DFT results

crystal & case & functional & minimum B–Mg interatomic distance in charge state 0 [angstrom] & magnitude of the B displacement from its lattice site for defect charge 0 [angstrom] & minimum B–Mg interatomic distance in charge state -1 [angstrom] & magnitude of the B displacement from its lattice site for defect charge -1 [angstrom] & minimum B–Mg interatomic distance in charge state -2 [angstrom] & magnitude of the B displacement from its lattice site for defect charge -2 [angstrom] \\
\hline
rock salt magnesium oxide & substitutional boron on the oxygen site (BO) & DD-RSH-CAM & 2.23 & 0.00 & 2.18 & 0.00 & 2.13 & 0.00 \\